Calculated properties

Task: estimate the PBEsol on r²SCAN+rVV10 geometries result for an MFM capacitor at V = 0 (film: Pca21 Hf₀.₅Zr₀.₅O₂ (001), both electrodes: TaN (111) with Ta termination) (8 cation planes thick, ordered alloy, rock-salt TaN strained to fit the film, abrupt single-domain model, polarization counted from cubic fluorite, with 1/2 H added for each outermost cation at its top interface, polarized away from the top interface) (remark: not checked against measurements; an electrode reconstructed in the reference capacitor; includes any change in the interface's reconstruction).
Answer: H uptake energy of the interface relative to the stoichiometric interface and H₂ at 0 K, uncorrected -0.76 eV per H added

Task: estimate the r²SCAN+rVV10 result for the short-circuited W(110)/Pca2_1-HfO₂(001)/W(110) heterostructure (8 cation planes thick, bcc W strained to fit the film, abrupt single-domain model, polarization counted from cubic fluorite, with 1/2 H added for each outermost cation at its top interface, polarized away from the top interface) (remark: not checked against measurements; includes any change in the interface's reconstruction).
Answer: H uptake energy of the interface relative to the stoichiometric interface and H₂ at 0 K, uncorrected -0.53 eV per H added

Q: What does r²SCAN+rVV10 give for a slab of Pca2_1 Hf₀.₅Zr₀.₅O₂(111) in contact on both sides with the (111) surface of short-circuited rhodium electrodes (6 cation planes thick, ordered alloy, fcc Rh strained to fit the film, abrupt single-domain model, polarization counted from cubic fluorite, with 1/2 H added for each outermost cation at its top interface, polarized toward the top interface) (remark: not checked against measurements; includes any change in the interface's reconstruction)?
A: The H uptake energy of the interface relative to the stoichiometric interface and H₂ at 0 K, uncorrected is -0.52 eV per H added.